Computed values

| Formula | Symmetry | Method | Result |
|---|---|---|---|
| Pt₂Ca₂AsP | Pmc2₁ | DFT-r2SCAN | Pt 5d PDOS per atom integrated over occupied states 9.0; centre of gravity of the occupied Pt 5d states with respect to the Fermi energy -4.05 eV; As 4s PDOS per atom integrated over occupied states 1.7; centre of gravity of the occupied As 4s states with respect to the Fermi energy -11.78 eV; As 4p PDOS per atom integrated over occupied states 4.3; centre of gravity of the occupied As 4p states with respect to the Fermi energy -3.58 eV |
| CoIrSn₄ intermetallic | P4/mmm | DFT-r2SCAN | Sn 5p PDOS per atom integrated over occupied states 2.6; centre of gravity of the occupied Sn 5p states with respect to the Fermi energy -3.78 eV |
| NH₄MoO₆I | Pna2₁ | r²SCAN+U | I 5p PDOS per atom integrated over occupied states 2.2; centroid of the occupied I 5p PDOS (E_VBM = 0) -4.89 eV; O 2p PDOS per atom integrated over occupied states 4.8; centroid of the occupied O 2p PDOS (E_VBM = 0) -2.14 eV |
| Zr₃Co₂Zn₃ intermetallic | P6̄2m | DFT-r2SCAN | Zr 4d PDOS per atom integrated over occupied states 3.4; centre of gravity of the occupied Zr 4d states with respect to the Fermi energy -2.17 eV; Co 3d PDOS per atom integrated over occupied states 7.9; centre of gravity of the occupied Co 3d states with respect to the Fermi energy -2.10 eV; Zn 3d PDOS per atom integrated over occupied states 9.9; centre of gravity of the occupied Zn 3d states with respect to the Fermi energy -7.27 eV |